| formula | symmetry | system | theory | remark | result |
|---|---|---|---|---|---|
| lutetium hexaboride | Pm-3m | - | GGA-PBEsol | - | density of states within about 0.2 eV of the Fermi level 0.116 states/eV per atom |
| Zn3Cd3S5Se | P3m1 | - | GGA-PBEsol | - | mean electron mass 0.12 electron masses |
| WTeO6 | R-3 | +1% equibiaxial strain in (0001) | GGA-PBE | without LO-TO splitting | top optical phonon 924 cm⁻¹ |
| Hf2SrBaO6 | Amm2 | ε_biax = +2% in the (001) plane, all other strains zero | LDA | - | mean distance to the nearest neighbour 2.232 Å; shortest distance from Sr to its first shell of neighbours 2.879 Å; longest distance from Sr to its first shell of neighbours 2.950 Å |